{"formula": "amorphous oxide of In and Ga in the atomic ratio 3:1", "case": "O atom (bonded to 3 In and 1 Ga; 2.62 Å from the defect) at an O vacancy (charge 0; the missing O was bonded to 1 In and 2 Ga; nearest metals Ga at 2.0 Å, In at 2.0 Å, Ga at 2.7 Å, Ga at 3.2 Å and In at 3.5 Å)", "xc": "DFT-r2SCAN", "remark": "such values missed their lab check; a learned potential made the glass", "quadrupole coupling C_Q of ¹⁷O [MHz]": 3.16, "field-gradient asymmetry η": 0.70}
{"formula": "amorphous InGaZnO4 of low density (5.53 g/cm³)", "case": "O atom (bonded to 1 In and 2 Ga; 3.07 Å from the defect) (the lower in coupling of 2 such) at an O vacancy (charge 0; the missing O was bonded to 1 Ga and 2 Zn; nearest metals Ga at 1.4 Å, Zn at 1.8 Å, Ga at 2.9 Å, Zn at 3.1 Å and Ga at 3.8 Å)", "xc": "LAK on r²SCAN geometries", "remark": "such values missed their lab check; a learned potential made the glass", "quadrupole coupling C_Q of ¹⁷O [MHz]": 4.75}
{"formula": "a-In–Ga–Zn–O with cation ratio In:Ga:Zn = 3:1:1", "case": "O atom (bonded to 2 In, 1 Ga and 1 Zn; 2.99 Å from the defect) at an O vacancy holding one H (charge -1; as H on metal; the missing O was bonded to 2 In and 2 Zn; nearest metals Zn at 2.0 Å, In at 2.3 Å, In at 2.4 Å, Ga at 2.5 Å and Zn at 2.6 Å)", "xc": "LAK on r²SCAN geometries", "remark": "such values missed their lab check; a learned potential made the glass; it may ionize in a larger cell; metals trap two of the electrons, and in HSE06 such forms are almost never as stable as charge +1", "quadrupole coupling C_Q of ¹⁷O [MHz]": -1.72}
{"formula": "a-In–Ga–Zn–O with cation ratio In:Ga:Zn = 2:1:2", "case": "O atom (bonded to 1 In, 1 Ga and 1 Zn; to 2 In, 1 Ga and 1 Zn without the defect; 2.86 Å from the defect) at an O vacancy holding two H (charge 0; as two H on metals; the missing O was bonded to 2 In, 1 Ga and 1 Zn; nearest metals Zn at 1.9 Å, In at 2.2 Å, Ga at 2.3 Å, In at 2.6 Å and Zn at 3.1 Å)", "xc": "LAK on r²SCAN geometries", "remark": "such values missed their lab check; a learned potential made the glass; includes a lasting rearrangement of the glass", "quadrupole coupling C_Q of ¹⁷O [MHz]": -2.18}
{"formula": "a-In–Ga–Zn–O with cation ratio In:Ga:Zn = 5:1:6", "case": "O atom (bonded to 3 In and 1 Zn; 2.74 Å from the defect) at interstitial H (charge -1; as H on metal; nearest metals In at 1.9 Å, Zn at 1.9 Å, Zn at 2.4 Å, In at 2.5 Å and Ga at 3.2 Å)", "xc": "LAK on r²SCAN geometries", "remark": "such values missed their lab check; a learned potential made the glass; usually not the lowest form at this charge", "quadrupole coupling C_Q of ¹⁷O [MHz]": 2.49}
{"formula": "a-In–Ga–Zn–O with cation ratio In:Ga:Zn = 2:1:1", "case": "O atom (bonded to 3 In and 1 Zn; 3.16 Å from the defect) at interstitial H (charge -1; as a hydroxyl; nearest metals In at 2.6 Å, In at 2.7 Å, Zn at 2.8 Å, Ga at 2.8 Å and Zn at 3.2 Å)", "xc": "HSE06 on r²SCAN geometries", "remark": "such values missed their lab check; a learned potential made the glass; it may ionize in a larger cell; metals trap two of the electrons, and in HSE06 such forms are almost never as stable as charge +1", "quadrupole coupling C_Q of ¹⁷O [MHz]": -1.29}
{"formula": "a-In–Ga–Zn–O with cation ratio In:Ga:Zn = 1:1:2", "case": "O atom (bonded to 2 In, 1 Ga and 1 Zn; 3.24 Å from the defect) at an O vacancy holding two H (charge +2; as one H on metal and a hydroxyl; the missing O was bonded to 2 In and 2 Zn; nearest metals In at 2.0 Å, Zn at 2.5 Å, In at 2.8 Å, Zn at 3.1 Å and Zn at 3.5 Å)", "xc": "DFT-r2SCAN", "remark": "such values missed their lab check; a learned potential made the glass", "quadrupole coupling C_Q of ¹⁷O [MHz]": 1.66, "field-gradient asymmetry η": 0.85}
{"formula": "Ga2O3 in the amorphous phase", "case": "O atom (bonded to 3 Ga; 2.65 Å from the defect) (the lower in coupling of 2 such) at interstitial H (charge -1; as H on metal; nearest metals Ga at 1.6 Å, Ga at 2.8 Å, Ga at 2.9 Å, Ga at 3.0 Å and Ga at 3.2 Å)", "xc": "LAK on r²SCAN geometries", "remark": "such values missed their lab check; a learned potential made the glass; usually not the lowest form at this charge; the sign means little, as η is near 1", "quadrupole coupling C_Q of ¹⁷O [MHz]": 4.71}